Simulation summary

a-SiC:H (42 at.% H, Si₄₀C₄₄H₆₀), reaction Si-Si + H2O → Si-OH + H-Si of one molecule with one Si-Si bond, at one 2.39 Å bond picked for a low transition state, with the attacked Si bonded to 2 C and 2 Si, and the leaving Si to 1 H, 2 C and 1 Si at angles of 98°, 116° and 116° to the bond / r2SCAN+rVV10 (remark: this method missed its lab check on reaction energies; the glass is a bond-switching model) / free energy change of the reaction at 25 °C with every gaseous species at 1 bar: -0.34 eV / free energy change of the reaction at 400 °C with every gaseous species at 1 bar: 0.27 eV / free energy change of the reaction at 900 °C with every gaseous species at 1 bar: 1.03 eV
porous OSG (SiCOH) network of composition Si₂₇C₁₈O₄₅H₅₄ with three Si atoms for every two methyl groups, reaction Si-O + HCl → Si-Cl + H-O of one molecule with one Si-O bond, for one 1.63 Å Si–O bond selected for low transition-state energy, attacked Si coordinated by 3 O and 1 C, leaving O by 2 Si, Si–O–Si angle 144° / r2SCAN+rVV10 (remark: this method missed its lab check on reaction energies; the glass is a bond-switching model) / free energy change of the reaction at 25 °C with every gaseous species at 1 bar: 0.47 eV / free energy change of the reaction at 400 °C with every gaseous species at 1 bar: 1.01 eV / free energy change of the reaction at 900 °C with every gaseous species at 1 bar: 1.67 eV